formula  functional  remark  energy of dissociation at 0 K [eV]
gas-phase dissociation NbEtF4⁻ → NbF4 + C2H5⁻  ωB97M-V//ωB97X-D3(BJ)  not checked against measurements  4.12
gas-phase dissociation Nb(NtBu)(OH)⁻ → Nb(NtBu)⁻ + OH  ωB97M-V//ωB97X-D3(BJ)  not checked against measurements; a ground state's spin is unsure  4.82
gas-phase dissociation In(iPr)3⁺ → In(iPr)2⁺ + iPr  ωB97M-V//ωB97X-D3(BJ)  not checked against measurements  0.83
gas-phase dissociation SiH2(nBu)⁻ → SiH2⁻ + nBu  ωB97M-V//ωB97X-D3(BJ)  not checked against measurements  2.85
the gas-phase dissociation SiMe2(NHMe)⁻ → SiMe2⁻ + NHMe  ωB97M-V//ωB97X-D3(BJ)  not checked against measurements  3.54
gas-phase dissociation W(tBu)F5⁻ → W(tBu)F4⁻ + F  ωB97M-V//ωB97X-D3(BJ)  not checked against measurements  5.05
gas-phase dissociation GeH2(NMe2)⁻ → GeH2⁻ + NMe2  ωB97M-V//ωB97X-D3(BJ)  not checked against measurements  2.55
gas-phase dissociation Ti(NH2)(NMe2)2⁻ → Ti(NMe2)2 + NH2⁻  ωB97M-V//ωB97X-D3(BJ)  not checked against measurements; a ground state's spin is unsure; the ion is at best metastable  3.44